Calculated properties

We ran r2SCAN meta-GGA on MoW7N8 (#44) and found that its average distance from W to its 6 nearest neighbors is 2.190 angstrom. When Mo2WAl3O12 (#12) is calculated with r2SCAN meta-GGA, the average distance from W to its 6 nearest neighbors is 1.926 angstrom and the average distance from Mo to its 6 nearest neighbors is 1.999 angstrom.